Calculated properties

PBEsol on HSE06 geometries gives F on O's site next to interstitial H in monoclinic ZrO2 in P21/c (charge +1, spin 1/2, on the O site with 3 Zr at a mean 2.09 Å, about C1 symmetry, nucleus: Zr with 7 O at 2.07 to 2.31 Å, 3.31 Å from the atom with the most spin) (remark: hardly checked against measurements for such a metal; this charge is never the stable one; the orbital term is left out, and may be large; the isotropic part lacks core polarization) an axial ⁹¹Zr hyperfine coupling b (A∥ = a + 2b) of -2.18 MHz.

r2SCAN+SOC predicts that the niobium oxide NbO in No. 221 (r2SCAN-optimized geometry) has a product ρλ of resistivity and mean free path (constant mean free path) of 11.2 ×10⁻¹⁶ Ω m².

LAK on r2SCAN geometries predicts that a Ga atom (bonded to 4 O at 1.80 to 1.89 Å) (the higher in coupling of 2 such) in amorphous form of Ga2O3 (non-defective cell, melt-quench realization 3) (remark: such values missed their lab check; a learned potential made the glass) has a quadrupole coupling C_Q of ⁷¹Ga of 23.8 MHz.

RPBE//rev-vdW-DF2 predicts that the reaction Si(CH3)3(N(C(CH3)(NCH3))(CH3))* → Si(CH3)2(N(C(CH3)(NCH3))(CH3))* + CH3* on Ir(111) has an energy of the transition state relative to the gas-phase reactant of 1.69 eV.

r2SCAN ΔSCF on r2SCAN+rVV10 geometries gives a Hf atom (in C11H25HfN3; bonded to 3 N and 5 C, and to O of the surface) of reacted HfCp(NMe2)3 (turned into C11H25HfN3 (with H2 from the slab, on O)) on hydroxylated α-quartz SiO2(0001) (9.7 geminal OH/nm²) (coverage = 0.70/nm2) (remark: not checked against measurements; other products may be lower; less sure for a transition metal in a compound) a core-level Hf 4f7/2 binding-energy shift (relative to Hf bonded to 3 N and 5 C in gaseous HfCp(NMe2)3) of 1.81 eV, an initial-state part of the Hf 4f7/2 shift (relative to Hf bonded to 3 N and 5 C in gaseous HfCp(NMe2)3) of 2.38 eV and a final-state (screening) part of the Hf 4f7/2 shift (relative to Hf bonded to 3 N and 5 C in gaseous HfCp(NMe2)3) of -0.57 eV.

r2SCAN+rVV10 predicts that a surface Ru atom (bonded to 2 H and 9 Ru, and to N of the adsorbate; level with the adsorbate-free surface's top heavy atom; one of 3 alike) beside intact adsorbed NH on Ru(0001)-(1×1)-H with H in all fcc hollows (coverage = 0.99/nm2) (remark: at best metastable, as a reacted form is lower; a bond of the surface opens) has a shortest bond length Ru-H of 1.84 Å, a longest bond length Ru-H of 1.85 Å, a shortest bond length Ru-Ru of 2.60 Å, a longest bond length Ru-Ru of 2.78 Å and a bond length Ru-N (to the adsorbate) of 2.00 Å.

HSE06 predicts that Si on Ga's site next to a vacancy of Ga in wurtzite GaN in P63mc (charge -1, spin 1/2, about C1 symmetry, nucleus: Ga with 4 N at 1.92 to 1.96 Å, 1.92 Å from the atom with the most spin, the lower in isotropic coupling's size of 2 such) (remark: the isotropic part lacks core polarization) has a principal ⁶⁹Ga hyperfine value (smallest in size) of -100 MHz, a principal ⁶⁹Ga hyperfine value (middle in size) of -103 MHz and a principal ⁶⁹Ga hyperfine value (largest in size) of -103 MHz.

r2SCAN-D4/SMD//B3LYP-D4 with 12 explicit outer waters gives the aqueous equilibrium [Fe(CN)5(H2O)]³⁻ + CN⁻ ⇌ [Fe(CN)6]⁴⁻ + H2O (ligand, in any protonation state: cyanide) (remark: the same calculation in ωB97M-V/SMD missed its lab check; the method's mean absolute error on like measurements is 1.9 log units; a species may have a lower form) a log10 of the binding constant at 25 °C of 10.2.

r2SCAN with a full core hole predicts that an O atom (of a hydroxyl; neighbours Ga at 1.98 Å (which has 5 O), In at 2.20 Å (6 O), Zn at 2.30 Å (5 O); H at 0.969 Å; 0.97 Å from the defect) at interstitial H (charge +1; as a hydroxyl; nearest metals Zn at 2.5 Å, Ga at 2.5 Å, In at 2.6 Å, Zn at 2.6 Å and In at 2.9 Å) in amorphous form of InGaZnO4 (remark: such values missed their lab check; a learned potential made the glass; includes a lasting rearrangement of the glass) has a shift of the onset of the O K-edge absorption (relative to the same atom without the defect) of 1.69 eV and a shift of the centroid of the O K-edge absorption (relative to the same atom without the defect) of 0.99 eV.

r2SCAN ΔSCF predicts that an O atom (neighbours Ga at 1.92 Å (which has 4 O), Zn at 1.97 Å (4 O), Zn at 1.99 Å (4 O), Zn at 2.05 Å (4 O); 2.48 Å from the defect) at an O vacancy (charge +2; the missing O was bonded to 1 In and 3 Zn; nearest metals Zn at 2.0 Å, Zn at 2.0 Å, Zn at 2.3 Å, In at 2.4 Å and In at 3.3 Å) in amorphous phase of In-Ga-Zn-O with 1:1:2 cation stoichiometry (remark: not checked against measurements; a learned potential made the glass; includes a lasting rearrangement of the glass; without the cell's charged background, about 0.2 eV higher per unit of positive charge) has a core-level O 1s binding-energy shift (relative to its element's mean in the defect-free film) of 0.88 eV.

scalar-relativistic r2SCAN gives a single gas-phase pair of neutral Kr and Rh atoms (most stable electronic state found) an energy of the next electron configuration found above the lowest (1.5 Å apart) of 0.67 eV, an energy of the next electron configuration found above the lowest (1.6 Å apart) of 0.34 eV, an energy of the next electron configuration found above the lowest (1.8 Å apart) of 0.19 eV, an energy of the next electron configuration found above the lowest (2 Å apart) of 0.36 eV, an energy of the next electron configuration found above the lowest (2.2 Å apart) of 0.33 eV and an energy of the next electron configuration found above the lowest (2.6 Å apart) of 0.04 eV.

CCSD(T)//ωB97X-D3(BJ) gives the gas-phase dissociation CF3CH=CF2 → CF2=CH + CF3 (parent molecule: 1,1,3,3,3-pentafluoropropene) (remark: not checked against measurements) a bond dissociation energy at 0 K of 4.78 eV.

rev-vdW-DF2 gives Mo(OH) adsorbed on the Mo(111) surface a shortest bond from adsorbate Mo to surface Mo of 2.46 Å, a shortest bond from adsorbate O to surface Mo of 2.13 Å, a Mo-O bond length within the adsorbate of 2.10 Å and a O-H bond length within the adsorbate of 0.97 Å.

PBE0-D3(BJ) predicts that gaseous HfMe(OMe)3 has a dipole moment of 1.86 D, a HOMO energy of -7.14 eV, a calculated HOMO-LUMO gap of 6.81 eV, a zero-point energy of 416.0 kJ/mol, a standard entropy at 298 K of 512 J/(mol K) and a harmonic wavenumber of the strongest infrared band of 1224 cm-1.

optB88-vdW//rev-vdW-DF2 gives the decomposition of chemisorbed or physisorbed CH2CHCCH to surface-bound CH2CHCC and H on Al/Ir-terminated IrAl(110) (remark: not checked against measurements) a reaction energy (each species adsorbed separately) of 0.59 eV.

r2SCAN-D4//PBE0-D3(BJ) predicts that the gas-phase reaction CH3C(CH2)OH → CH3CCH + H2O (remark: the same calculation in ωB97M-V missed its lab check on main-group barriers) has an activation enthalpy at 298 K (one step) of 321.3 kJ/mol.

transition-state theory with Eckart tunneling on PBE0-D3(BJ)//ωB97X-D3(BJ) predicts that the protolytic elimination of HCl from WOCl4 + CH3OH to form WO(CH3O)Cl3 in the gas phase (remark: the same calculation in ωB97M-V missed its lab check on rates) has a log10 of the rate constant in cm³ molecule⁻¹ s⁻¹ (100 °C, high-pressure limit) of -13.8, a log10 of the rate constant in cm³ molecule⁻¹ s⁻¹ (200 °C, high-pressure limit) of -13.8, a log10 of the rate constant in cm³ molecule⁻¹ s⁻¹ (300 °C, high-pressure limit) of -13.8 and a log10 of the rate constant in cm³ molecule⁻¹ s⁻¹ (400 °C, high-pressure limit) of -13.8.

r2SCAN predicts that a freestanding 1.93 nm thick membrane with (001) surface orientation, made of Al3Ti intermetallic in No. 139 (D022 structure, 9 atomic layers, both faces Al-terminated, 300 K, current along [010]) (remark: not checked against measurements) has a ballistic conductance per width of 8.45 G₀/nm, a ballistic conductance per cross-sectional area of 0.340 ×10¹⁵ S/m², a ratio to the bulk's ballistic conductance per area of 0.617 and a ratio to the bulk's conductivity (at the same constant relaxation time) of 0.499.

ωB97X-D3(BJ) gives gaseous Al(NHSi(OSiH3)3)(CH3)2 a dipole moment of 1.45 D.

HISS predicts that Br on O's site in α-Al2O3 in R-3c (net spin 1 μB at charge +2 and 0 μB at charge +1, in a metastable form at charge +2) (remark: one charge is never the lowest (negative U); such values missed their lab check) has a vertical emission energy if radiative (electron capture at charge +2) of 6.25 eV and a vertical photoionization energy (hole release from charge +2) of 3.19 eV.

r2SCAN-D4/SMD//B3LYP-D4 gives water-mediated B–F bond cleavage in aqueous [B(OH)3–F]⁻ (3 further explicit waters, in pure water, dissociative path) (remark: this method missed its lab check) a Gibbs energy barrier at 25 °C (largest rise from the reactants or any minimum reached first) of 38.4 kJ/mol and a log10 of the Eyring rate per bond in s⁻¹ (25 °C, in pure water) of 6.1.

CCSD(T)//ωB97X-D3(BJ) gives the gas-phase reaction HfCl4 + Si(OSiH3)3 → HfCl3 + SiCl(OSiH3)3 (second reactant: a molecular model of an E′ centre, which is a threefold Si with an unpaired electron; surface modeled: silica) (remark: not checked against measurements; strong spin-orbit coupling is left out) a reaction enthalpy at 298 K of 1.5 kJ/mol.

PBEsol ΔSCF on r2SCAN+rVV10 geometries predicts that a surface Ru atom (bonded to 6 Al and 4 Ru, and to Br of the adsorbate; 0.1 Å above the adsorbate-free surface's top heavy atom; one of 4 alike) beside intact adsorbed TiBr4 on bare RuAl (110) substrate (coverage = 1.00/nm2) (remark: its lab check passed, but had no case like this; partly dissociated, with a bond stretched by over 18%; its calibration, in a metal, may not carry over; at best metastable, as a reacted form is lower) has a core-level Ru 3d5/2 binding energy (from the Fermi level, calibrated to one measured line) of 278.67 eV.

r2SCAN+rVV10 predicts that atomic N on the unpassivated (-111) facet of m-HfO2 (adsorbate loading of 0.76 per nm²) (remark: a bond of the surface opens) has a deformation energy of the surface of 3.60 eV, an interaction energy of the deformed adsorbate and surface of -5.56 eV, a nonlocal dispersion term of the adsorption energy of -0.09 eV, a zero-point energy change on adsorption of 0.11 eV and a highest harmonic wavenumber of the adsorbate of 1310 cm-1.

rev-vdW-DF2 gives the band of the Ge-Cl stretch of Cl bonded to Ge (one mode per cell) at the reacting site before the step H(g) + Cl* → HCl(g) (at a surface Ge atom next to Ge) on (2×1) phase of Cl-covered Si(001) (in-plane cell area of 2.4 nm²) a harmonic wavenumber of 386 cm-1.

RPBE predicts that interstitial O at the Σ75 (3 -4 0)/(2 -11 10) 52.2° asymmetric grain boundary in CsCl-type NiAl (site 17 of 141, sorted from most to least stable with an ML potential, 0.81 solute atoms nm⁻²) (remark: not checked against measurements; may depend on the cell's size) has a segregation energy from its most stable site in bulk NiAl (negative if bound) of -1.18 eV.

HSE06 ΔSCF gives an O atom (bonded to 2 Si at 1.68 Å with an angle of 145°; 3.7 Å from the defect's centre; 2.7 Å into the amorphous Si4O5N2 from the interface) at interstitial H (charge +1; 4.9 Å into the amorphous Si4O5N2 from the interface) in a stack of Si4O5N2 on Si(001) (remark: atoms' shifts narrowly missed their lab check; one small model of the interface) a core-level O 1s binding-energy shift (relative to the mean line inside the amorphous Si4O5N2 without the defect) of 0.65 eV.

ωB97M-V/C-PCM//B3LYP-D4 gives the HF2⁻-induced splitting of the Si–Si linkage in Si(SiH3)2(OH)-SiH3 (a molecular model of silicon) in water with NH4⁺ present (microsolvated by 3 additional H2O, c(preassociated etchant) = 1 mol/L, competing associative path, not the lowest path found) (remark: this method missed its lab check; rough, as a constrained structure stands in for a saddle) a Gibbs energy barrier at 25 °C (largest rise from the reactants or any minimum reached first) of 87.4 kJ/mol.

r2SCAN predicts that an O atom (bonded to 2 Ga and 1 Zn; 2.96 Å from the defect) at an O vacancy holding one H (charge +1; as H on metal; the missing O was bonded to 2 Ga and 1 Zn; nearest metals Ga at 1.8 Å, Zn at 2.0 Å, Ga at 2.5 Å, Zn at 3.1 Å and Ga at 3.3 Å) in amorphous oxide of Ga and Zn in the atomic ratio 2:1 (remark: such values missed their lab check; a learned potential made the glass; the sign means little, as η is near 1) has a quadrupole coupling C_Q of ¹⁷O of 4.94 MHz and a field-gradient asymmetry η of 0.96.

HSE06 ΔSCF predicts that an O atom (bonded to 2 Si at 1.59 to 1.77 Å with an angle of 157°; 3.6 Å from the defect's centre; 1.9 Å into the amorphous SiO2 from the interface) at an O dangling bond (backed by one Si) (charge -1; 2.6 Å into the amorphous SiO2 from the interface) in a stack of (001)Si/SiO2 structure (model no. 2) (remark: atoms' shifts narrowly missed their lab check; one small model of the interface) has a core-level O 1s binding-energy shift (relative to the mean line inside the amorphous SiO2 without the defect) of -2.32 eV.

HSE06 (partly with r2SCAN force constants) + T-matrix and Boltzmann transport predicts that substitutional fluorine on the arsenic site in aluminum arsenide AlAs (RTA at 300 K, 1×10²⁰ cm⁻³ defects in the +2 charge state, F displaced from the lattice site on relaxation, without phonon–carrier scattering) (remark: the same calculation in r2SCAN missed its lab check on dopants that give free carriers; the defect's scattering is probably a little low) has a phonon frequency (below which 50% of the heat is carried) of 1.4 THz and a phonon mean free path (below which 50% of the heat is carried) of 350 nm.

HSE06 on r2SCAN geometries gives a Ga atom (bonded to 4 O; 3.94 Å from the defect) at an O vacancy holding one H (charge -1; as H on metal; the missing O was bonded to 3 Ga; nearest metals Ga at 1.5 Å, Ga at 1.7 Å, Ga at 1.9 Å, Ga at 3.3 Å and Ga at 3.5 Å) in amorphous oxide of Ga and Zn in the atomic ratio 5:1 (remark: such values missed their lab check; a learned potential made the glass; metals trap two of the electrons, and in HSE06 such forms are almost never as stable as charge +1) a quadrupole coupling C_Q of ⁷¹Ga of -18.3 MHz.